First-principles data

Sr2Ag2SeTeF2 in Cm
functional: SevenNet-0 (machine-learned potential)
transverse speed of sound in a polycrystal: 1.613 km/s
elastic Debye temperature: 192.7 K

LiAgScAlSe4 in Aem2
functional: PET-MAD-S 1.6 (machine-learned potential)
transverse speed of sound in a polycrystal: 1.563 km/s
elastic Debye temperature: 178.5 K

Cd5S2Se2Te in P1
functional: DFT-PBEsol
transverse speed of sound in a polycrystal: 1.975 km/s
elastic Debye temperature: 232.1 K

LaGdNi4Ga2 in P-6m2
functional: DFT (r2SCAN)
transverse speed of sound in a polycrystal: 2.128 km/s
elastic Debye temperature: 274.0 K

Cu4MnTe4 in I-42m
functional: DFT (r2SCAN)
transverse speed of sound in a polycrystal: 1.800 km/s
elastic Debye temperature: 210.2 K

SrCaBi6 in Cmmm, Cmmm order
functional: MACE-MPA-0 (machine-learned potential)
transverse speed of sound in a polycrystal: 1.057 km/s
elastic Debye temperature: 111.9 K

TaCoSi in F-43m
functional: DFT (r2SCAN)
transverse speed of sound in a polycrystal: 3.503 km/s
elastic Debye temperature: 474.6 K

Au3NbS2Se2 in Cmm2
functional: DFT-PBEsol
transverse speed of sound in a polycrystal: 1.676 km/s
elastic Debye temperature: 188.2 K

C2H10N2OSe3W in P21/c
functional: rVV10
transverse speed of sound in a polycrystal: 1.572 km/s
elastic Debye temperature: 226.0 K

Cu3AlGa2Te6 in Cm, ordered Cm structure with 40% unlike-atom pairs
functional: PET-MAD-S 1.6 (machine-learned potential)
transverse speed of sound in a polycrystal: 1.960 km/s
elastic Debye temperature: 215.9 K

MnFe3 in Pmma
functional: MACE-MPA-0 (machine-learned potential)
transverse speed of sound in a polycrystal: 3.171 km/s
elastic Debye temperature: 465.0 K

CaAgZnSi2 in F222, F222-ordered
functional: SevenNet-l3i5 (machine-learned potential)
transverse speed of sound in a polycrystal: 2.365 km/s
elastic Debye temperature: 297.6 K

ordered Hg0.75Zn0.25Te in Pc
functional: MACE-MPA-0 (machine-learned potential)
transverse speed of sound in a polycrystal: 1.473 km/s
elastic Debye temperature: 149.9 K

Ta2NbW5 in Amm2
functional: PET-OMAD-S (machine-learned potential)
transverse speed of sound in a polycrystal: 2.167 km/s
elastic Debye temperature: 286.0 K

HgBe3S3Se in Pmm2
functional: DFT-PBEsol
transverse speed of sound in a polycrystal: 2.976 km/s
elastic Debye temperature: 381.8 K

Sr2NiO3F in P4/nmm
functional: DFT (r2SCAN)
transverse speed of sound in a polycrystal: 3.253 km/s
elastic Debye temperature: 455.9 K

CaPd5AlGa in Cmcm
functional: PET-OMAD-S (machine-learned potential)
transverse speed of sound in a polycrystal: 2.399 km/s
elastic Debye temperature: 321.2 K

Ba2SrPbTe4 in P2/m
functional: DFT (r2SCAN)
transverse speed of sound in a polycrystal: 1.875 km/s
elastic Debye temperature: 181.3 K

Co4Pd5In in P4/mmm
functional: DFT (r2SCAN)
transverse speed of sound in a polycrystal: 2.433 km/s
elastic Debye temperature: 335.9 K

Ta4CoW5 in P4/mmm
functional: DFT-PBEsol
transverse speed of sound in a polycrystal: 2.258 km/s
elastic Debye temperature: 300.6 K

CuSi in Immm
functional: DFT-PBEsol
transverse speed of sound in a polycrystal: 3.122 km/s
elastic Debye temperature: 434.9 K

InScGe2O7 in C2
functional: DFT (r2SCAN)
transverse speed of sound in a polycrystal: 3.357 km/s
elastic Debye temperature: 479.5 K

PtMoO4 in P-1
functional: PET-MAD-S 1.6 (machine-learned potential)
transverse speed of sound in a polycrystal: 3.323 km/s
elastic Debye temperature: 499.5 K

ordered MnSe0.5Te0.5 in Cm
functional: DFT-PBEsol
transverse speed of sound in a polycrystal: 1.273 km/s
elastic Debye temperature: 145.7 K

Mn2FeNi2CoAl2 in P-4m2, cell parameters taken from Mn2FeIr2CoAl2
functional: DFT-PBEsol
transverse speed of sound in a polycrystal: 3.458 km/s
elastic Debye temperature: 494.5 K

Cu3BrI2 in Imm2
functional: GFN1-xTB (tight binding)
transverse speed of sound in a polycrystal: 1.735 km/s
elastic Debye temperature: 191.6 K

VCu8 in I4/mmm
functional: DFT-PBEsol
remark: not the ground state
transverse speed of sound in a polycrystal: 2.320 km/s
elastic Debye temperature: 343.1 K

K4Ca4AsP3 in P-1
functional: PET-OMat-S (machine-learned potential)
transverse speed of sound in a polycrystal: 2.265 km/s
elastic Debye temperature: 236.5 K

Cs2NiCl5 in P4/mmm
functional: DFT (r2SCAN)
transverse speed of sound in a polycrystal: 1.676 km/s
elastic Debye temperature: 173.2 K

Sr2FeCuP2 in P-6m2
functional: DFT (r2SCAN)
remark: not the ground state
transverse speed of sound in a polycrystal: 3.042 km/s
elastic Debye temperature: 362.1 K

cesium lead triiodide in P4/mbm
functional: DFT (r2SCAN)
transverse speed of sound in a polycrystal: 1.194 km/s
elastic Debye temperature: 108.3 K

Mn2CoPt2Ni in P4mm
functional: DFT (r2SCAN)
remark: not the ground state
transverse speed of sound in a polycrystal: 2.450 km/s
elastic Debye temperature: 342.0 K